Simulation summary

A two-dimensional crystal of ordered Hf0.75Ti0.25S2 (P2/m, monoclinic) (1L) was studied in r2SCAN+D3(BJ), where its electron affinity equals 5.60 eV.

a wurtzite ClCu(10-10) slab (P63mc, hexagonal) (6.6 Å slab) was studied in LDA+U, where its electron affinity equals 4.28 eV.

an ordered AlP0.5Sb0.5(11-20) slab (R3m, rhombohedral) (10.3 Å slab) was studied in WC, where its electron affinity equals 4.49 eV.

A (100) surface slab of GaInO3 (~13 Å thick, indexed on the ordered crystal's axes, outermost In replaced by Sc) was studied in PBEsol, where its electron affinity equals 4.07 eV.